Simulation summary

At the r2SCAN+rVV10 level, Sc2SeS2 (Fddd) shows a formation energy per atom of -2.13 eV atom⁻¹. At the r²SCAN level, HfSnO₄ (No. 13) shows a formation energy per atom of -2.81 eV atom⁻¹. At the HSEsol level, Zn₁₆Si₁₆Sb₃₁N (No. 5) shows a formation energy per atom of -0.01 eV atom⁻¹. At the PBEsol level, RuZn₁₅Sn₁₆Sb₃₂ (No. 81) shows a formation energy per atom of 0.01 eV atom⁻¹. At the r2SCAN+rVV10 level, Ba₂InO (No. 63) shows a formation energy per atom of -1.62 eV atom⁻¹. According to r²SCAN, BaCrN₂ (No. 129) has a formation energy per atom of -0.79 eV atom⁻¹. According to PBE0, HgZn₇Ge₈Te₈O₄₈ (No. 149) has a formation energy per atom of -1.28 eV atom⁻¹. At the r²SCAN level, Ta₂MnAl₃ (No. 166) shows a formation energy per atom of -0.36 eV atom⁻¹. At the r²SCAN level, Ga₆Ge₅ (No. 167) shows a formation energy per atom of 0.07 eV atom⁻¹. At the r2SCAN+U level, Cr8Hf7SnF48 (I4/mmm) shows a formation energy per atom of -3.44 eV atom⁻¹. At the r²SCAN level, Sc5As4S (Immm) shows a formation energy per atom of -1.72 eV atom⁻¹. At the r²SCAN level, Mn₄FeGe (No. 187) shows a formation energy per atom of 0.00 eV atom⁻¹. At the r2SCANh level, lutetium stannate (No. 227) shows a formation energy per atom of -2.80 eV atom⁻¹. According to r²SCAN, osmium disulfide (No. 58) has a formation energy per atom of -0.47 eV atom⁻¹. Experimentally, OsS2 (Pa-3) has a formation enthalpy of -34.9 kcal/mol (298 K). At the PBEsol level, W₃Mo (No. 225) shows a formation energy per atom of 0.00 eV atom⁻¹. At the r²SCAN level, LaCu₄AlH (No. 6) (no spin) shows a formation energy per atom of -0.27 eV atom⁻¹. At the r²SCAN level, GeSi₃₁O₆₄ (No. 5) shows a formation energy per atom of -2.97 eV atom⁻¹. According to r²SCAN, Ba₂SrPd (No. 71) has a formation energy per atom of -0.37 eV atom⁻¹. According to r²SCAN, Mo24IrSi7 (Im-3) has a formation energy per atom of -0.29 eV atom⁻¹. At the r²SCAN level, Sc₉Al₃N₂ (No. 164) shows a formation energy per atom of -0.90 eV atom⁻¹. According to r2SCAN+rVV10, Ag₂BeGeSe₄ (No. 82) has a formation energy per atom of -0.40 eV atom⁻¹. According to r2SCAN+rVV10, Li₅AlSi₂O₈ (No. 7) has a formation energy per atom of -2.82 eV atom⁻¹. According to r²SCAN, SrMg₃O₄ (No. 221) has a formation energy per atom of -2.59 eV atom⁻¹. At the r²SCAN level, LiPd₂Ag₃ (No. 123) shows a formation energy per atom of -0.15 eV atom⁻¹.